{"formula": "K3Cr4F12", "sg": "No. 148", "xc": "r2SCAN+U", "enthalpy of formation [eV per atom]": -2.92}
{"formula": "o-SiP2", "sg": "No. 62", "xc": "a fit to the RPA's screening (on r2SCAN's bands)", "inverse range of the dielectric screening [Å⁻¹]": 1.22}